orthorhombic MgAlInTe4 (Ama2, orthorhombic) / sX-LDA (remark: doubtful: it includes the strain energy of another functional's geometry) / E_mix (ref. MgAl2Te4 and MgIn2Te4, both Ama2) 4.223 meV per atom